Computed values

Hg₂MgSTe₂ (Imm2, orthorhombic) was studied in PBEsol, where its K0 equals 44 GPa.